Calculated properties

Crystal	Space group	System	Functional	Remark	Result
tetragonal VPt7 intermetallic	I4/mmm, No. 139	(100) surface, 9.7 Å film	HSE06 hybrid DFT	-	computed band gap 0.00 eV
rhombohedral osmium thallium chloride (OsTlCl6)	R-3m, No. 166	neutral thallium-site vacancy, 32-atom cell	DFT-LDA	doubtful	net spin moment of the cell 0.003 μB; largest spin moment on one atom 1.490 μB
triclinic titanium telluride (Ti3Te5)	P-1, No. 2	neutral titanium-site vacancy (site 4 of 4), 32-atom cell, Te-rich	GGA-PBEsol	-	formation energy 0.58 eV
Pt2Pd4B	Fddd	neutral Pt vacancy, 28-atom cell	r²SCAN+SOC	-	density of states within about 0.4 eV of the Fermi level 0.825 states/eV per atom